Calculated properties

With r2SCAN, we obtain for Sr2La2O5 (No. 63) a theoretical band gap Eg of 3.52 eV.